Calculated properties

fluorite-type SrF2, -1% biaxial strain in the (110) plane | PBE+D3(BJ)+SOC | lowest optical phonon at the zone centre (negative if imaginary): 234.3 cm⁻¹
Ag1 Ba1 F1 Te1 in P4/nmm | DFT-PBE | volume: 25.6 Å³/atom